Calculated properties

Formula  Symmetry  Case  Method  Remark  Result
VIr2Rh  P4/mmm, tetragonal  (110) biaxial strain, ε = +2%  DFT (r2SCAN)  -  lattice parameter along the a axis 3.828 Å; c-axis lattice parameter 3.850 Å; ρ 15.85 g/cm³; mean nearest-neighbour distance 2.667 Å; min. V–1NN distance 2.667 Å; maximum first-shell bond length around vanadium 2.747 Å
C5Si3  Pm  -  DFT (PBEsol)  -  ΔH_f 0.13 eV/atom
CaLaNS  R3m, rhombohedral  -  DFT (PBEsol)  -  computed bandgap 1.80 eV
K2MgBrClI2  Immm, orthorhombic  -  DFT (PBEsol)  -  static relative permittivity 9.2
SrPtCuZn  R3m, rhombohedral  +2.4% [1-100] uniaxial strain  DFT (PBEsol)  -  V/N 21.1 A^3/atom
ScZrRuCo  F-43m, cubic  -  PBEsol+DMFT  -  computed bandgap 0.00 eV
Al2Ga2SnAs2Se  C2, monoclinic  -  DFT (r2SCAN)  -  V/N 24.9 A^3/atom
PtAgCu  I4mm, tetragonal  -  PET-OMAD-S (machine-learned potential)  -  modulus of rigidity (Hill average) 53.03 GPa; modulus of elasticity (Hill average) 143.9 GPa; C11 267.3 GPa; C12 101.4 GPa; C13 149.0 GPa; C33 183.1 GPa
CsSnH2Br  Cm, monoclinic  -  HISS  -  polycrystalline transverse sound velocity 1.027 km s⁻¹; Debye temperature Θ_D from the average sound velocity 110.3 K
ZrWSe3Te  P3m1  -  r2SCAN+rVV10  -  ρ 7.359 g/cm³; mean nearest-neighbour distance 2.647 Å; lattice parameter along the a axis 3.627 Å; c-axis lattice parameter 12.67 Å; mean W-site bond distance (CN = 6) 2.663 Å
CuAu2Ag6Sn3  C2/m, monoclinic  -  PET-OMAD-S (machine-learned potential)  -  bulk modulus B 100 GPa
MgNbVO2F8  Cm, monoclinic  +2.4% [100] uniaxial strain  DD-PBE0  -  computed E_g (direct) 7.659 eV
Rb2Sc2F4BrCl3  I4mm, tetragonal  -  hybrid DFT (HSE06)  -  V/N 24.0 A^3/atom
Ga3NSb2  I-4m2  -  HSEsol  -  N(E) within ~0.2 eV of E_F 0.143 states/eV per atom
MgPtPdAu  Pmmm, orthorhombic  -  DFT (LDA)  -  ΔH_f -0.54 eV/atom
SrCa2O3  P-3m1, trigonal  P = 6 GPa  DFT (PBEsol)  -  lowest optical-branch frequency at the BZ center (negative for an imaginary mode) 130.4 cm^-1; direction-averaged lattice contribution to the thermal conductivity at room temperature 13.15 W/m-K; lattice thermal conductivity κ_⊥ (normal to c) at room temperature 14.18 W/m-K; lattice thermal conductivity κ_L along c at room temperature 11.08 W/m-K; Tr(κ_L)/3 at room temperature with zero isotopic mass variance 13.35 W/m-K
MgB2SeS3  Cm, monoclinic  (100) plane strained biaxially by +2.25%, remaining dimensions unchanged  DFT (LDA)  -  strain energy E_s 6.552 meV per atom; direction-averaged in-plane stress σ_ip (positive for tension) 2.745 GPa
Ba2CuNiO4  C2/m, monoclinic  -  DFT (r2SCAN)  without LO-TO splitting  highest optical phonon frequency at Γ 574 cm^-1
Be3ZnS2Se2  R3m, rhombohedral  -  DFT (PBEsol)  without LO-TO splitting  highest optical phonon frequency at Γ 611 cm^-1
TiMoN  P4/nmm, tetragonal  -  r2SCAN+D3(BJ)  -  V/N 11.7 A^3/atom
Nb2As  I4/mmm, tetragonal  -  HISS  -  computed bandgap 0.00 eV
Ti2NbPd  Fm-3m, cubic  -  DFT (PBEsol)  doubtful: two programs disagree under PBEsol  dimensionless electron–phonon coupling λ_el-ph 0.702
PbSnZn2Te4  I-4, tetragonal  -  DFT (r2SCAN)  -  lowest optical-branch frequency at the BZ center (negative for an imaginary mode) 27.64 cm^-1
Zn2Ge2PAs3  C2  -  DFT (PBEsol)  -  ΔH_f -0.15 eV/atom